Calculated properties

r²SCAN+rVV10 with HSE06 band edges predicts that a S-on-Mo antisite defect (SMo) in bulk Janus 3R-MoSeS (in the growth that favours it most) has a formation energy with Fermi level in mid gap of 3.67 eV.

r²SCAN with HSE06 band edges predicts that Tm on Mg's site in Mg4TiN4 (P-1) (site 2i at 0.25 0.74 0.5) (remark: further charges may be stable; 4f levels left out) has a transition level above valence band (+1/0) of 2.67 eV and a transition level below conduction band (+1/0) of 0.12 eV.

HSE06 gives P incorporated on the Te sublattice adjacent to the Zn vacancy (PTe–VZn) in sphalerite ZnTe (remark: P_Te–v_Zn can rearrange into a lower defect; shallow levels aren't counted) a lowest stable charge of -3 e.

r²SCAN+rVV10 gives an AgBi2F12(100) slab (P-1, triclinic) (F termination above 2 F, from the bulk band edges) an ionization potential of 9.75 eV.